{"formula": "Ga₂InN₃", "sg": "#186", "case": "-1.5% biaxial strain in the (0001) plane, other dimensions held", "xc": "GLLB-SC", "calculated min. direct gap [eV]": 1.281}
{"formula": "GeLi₄O₄", "sg": "#63", "xc": "GGA-PBE", "calculated min. direct gap [eV]": 4.356}
{"formula": "O₈SiTi₃", "sg": "#10", "xc": "HSE03", "calculated min. direct gap [eV]": 2.753}
{"formula": "cubic O₃SrZr", "sg": "#221", "xc": "GGA-PBE", "calculated min. direct gap [eV]": 3.624}
{"formula": "GaInS₆Sc₂", "sg": "#164", "xc": "GGA-PBE", "calculated min. direct gap [eV]": 0.404}
{"formula": "Al₃AsP₂", "sg": "#44", "case": "+0.8% biaxial strain in the (001) plane", "xc": "GW (G0W0@PBE)", "calculated min. direct gap [eV]": 2.322}
{"formula": "6H-SiC", "sg": "P63mc", "case": "-1% biaxial strain in the (0001) plane", "xc": "HSE06@PBE", "calculated min. direct gap [eV]": 4.176, "measured": "unstrained SiC (cubic, F-43m): smallest direct gap 6.0 eV (300 K)"}
{"formula": "HfZrP2Cl2", "case": "sheet", "xc": "HSE06@PBE", "calculated min. direct gap [eV]": 2.819}
{"formula": "CaSrTi2O6", "sg": "P4/mmm", "case": "on the lattice of CaSrHf2O6", "xc": "GGA-PBEsol", "calculated min. direct gap [eV]": 1.752}
{"formula": "MoS3", "case": "sheet", "xc": "HSE", "calculated min. direct gap [eV]": 1.461}
{"formula": "MoSTe", "sg": "R3m", "xc": "HSEsol", "calculated min. direct gap [eV]": 1.821}
{"formula": "Cs2Pb2Cl3I3", "sg": "P-4m2", "case": "at 3 GPa", "xc": "GGA-PBEsol", "calculated min. direct gap [eV]": 1.550}